Computed values

r2SCAN gives Nb3MoIr4 (space group Pmmm) a N(EF) with SOC of 0.72 per eV per atom.

r2SCAN predicts that WFeB₄ (space group No. 187) has a N(EF) with SOC of 0.23 per eV per atom and a cohesive energy including spin-orbit coupling of 6.34 eV per atom.

r2SCAN predicts that Sc₄C₂BiAs (space group No. 187) has a N(EF) with SOC of 0.27 per eV per atom.

r2SCAN gives Sc₃TaIr₄ (space group No. 139) a N(EF) with SOC of 0.59 per eV per atom and a cohesive energy including spin-orbit coupling of 6.56 eV per atom.

r2SCAN predicts that La₂NiPd₃Sb₄ (space group No. 115) has a N(EF) with SOC of 0.40 per eV per atom.

r2SCAN+U+rVV10 gives Cs₂VI₅Cl (space group No. 8) a N(EF) with SOC of 0.65 per eV per atom.

r2SCAN gives Ti5Nb2Pt (space group I4/mmm) a N(EF) with SOC of 1.26 per eV per atom and a cohesive energy including spin-orbit coupling of 5.40 eV per atom.

r2SCAN predicts that Ba₃Mg₂Au₄ (space group No. 12) has a N(EF) with SOC of 0.68 per eV per atom.

r2SCAN predicts that La3Ag2Sn (space group Cmmm) has a N(EF) with SOC of 0.83 per eV per atom.

r2SCAN gives MgAuAl₄Ge₂ (space group No. 166) a N(EF) with SOC of 0.14 per eV per atom.

r2SCAN gives Hf₃Pd₂Zn (space group No. 99) a N(EF) with SOC of 0.54 per eV per atom.

r2SCAN gives Pd₂V₃TeS₆ (space group No. 189) a N(EF) with SOC of 0.52 per eV per atom.

r2SCAN predicts that Sc₁₀Ge₃Te₃ (space group No. 189) has a N(EF) with SOC of 0.54 per eV per atom.

r2SCAN gives YPd₂Sn (space group No. 194) a N(EF) with SOC of 0.46 per eV per atom.

r2SCAN+rVV10 predicts that Nd₃Bi₇ (space group No. 71) has a N(EF) with SOC of 0.46 per eV per atom.

r2SCAN+U predicts that Cu₆TaO₈ (space group No. 22) has a N(EF) with SOC of 0.05 per eV per atom.